Within GLLB-SC, Zn2SSe in P-4m2 (-1.2% uniaxial strain along [001]) is found to have a calculated smallest direct gap of 2.672 eV.

Within DFT (r2SCAN), YSc4N5 in C2/m (-2% biaxial strain in the (001) plane) is found to have a calculated smallest direct gap of 1.071 eV.

the indium gallium aluminum nitride In4Ga3AlN8 in No. 6 ((001)-plane biaxial strain: -1%) was studied in DFT (PBE), where its calculated smallest direct gap equals 0.529 eV.

Within DFT (PBE), BaSrZrTiO6 in No. 25 is found to have a calculated smallest direct gap of 2.470 eV.